We ran SCAN on a neutral interstitial H atom (H(i)) in Al2Cu (space group P-3m1) (+2% biaxial strain in the (0001) plane (cubic {111}), 27-atom supercell) and found that its density of states within about 0.4 eV of the Fermi level is 0.261 states/eV per atom.